Simulation summary

compound & symmetry & functional & mean electron effective mass [electron masses] \\
\hline
BaRuOF4 & Pbcm & r²SCAN & 41.00 \\
CsZnAs & P-6m2 & r2SCAN+rVV10 & 0.11 \\
Ba3 Cl1 H5 & #63 & r²SCAN & 1.30 \\
C₁₂H₈Br₂N₂O₂Os & #7 & r2SCAN+rVV10 & 5.90 \\
Cl8 Cs1 Pb2 Ti1 & #2 & r2SCAN+U+rVV10 & 4.00 \\
Fe1 La4 O1 S6 & #8 & r²SCAN & 8.60 \\
Cu1 Na1 O2 & #12 & r²SCAN & 0.92 \\
C₂₀H₁₆Cl₂N₄O₈Pt & #2 & r2SCAN+rVV10 & 9.30 \\
Cl5 K1 Li1 Y1 & #15 & r2SCAN+rVV10 & 2.00 \\
CsBiZnF6 & P-31c & r²SCAN & 1.10 \\
Ba3 In2 Sb4 & #15 & r2SCAN+rVV10 & 0.41 \\
Cs3 O6 Pm1 Sb2 & #164 & r²SCAN & 1.60 \\